## isolated neutral Ni–Pd atom pair, spin treatment: unrestricted, state: lowest found
scalar-relativistic MP2 results
remark: unlike r2SCAN's
N↑ − N↓ at 1.1 Å separation: 2
N↑ − N↓ at 1.5 Å separation: 0.00
N↑ − N↓ at 2 Å separation: 0.00

## non-crystalline InGaZnO4 carrying 6.9 OH per nm² of surface, N atom (bonded to 2 C and Hf, and to Ga of the surface) of intact adsorbed HfCp(NMe2)3, surface coverage 0.86 nm⁻²
PBEsol ΔSCF on r2SCAN+rVV10 geometries results
remark: its lab check passed, but had no case like this; one small patch, and a learned potential made the glass; the surface is metastable, as it has a lower form
N 1s binding energy (referenced to the vacuum level of the adsorbate-free surface, calibrated to one measured line): 403.40 eV